crystal, space group, case, method, remark, result
trigonal GeBi₄Te₇, P-3m1, [1-100]–[0001] shear strain: +3%, BEEF-vdW, -, energy relative to the unstrained cell 1.581 meV/atom; shear stress 0.482 GPa
tetragonal Ti₄RhCu, P4/mmm, -, PET-OMat-S (machine-learned potential), -, bulk modulus 136 GPa
tetragonal NbCu₄, I4/m, -, r2SCAN meta-GGA, -, volume 12.8 Å³ per atom
hexagonal perovskite Ba₅Ta₄O₁₅, -, "ε_[1-100] = -1.6%, uniaxial", GGA-PBEsol, without LO-TO splitting, highest zone-center phonon 856 cm⁻¹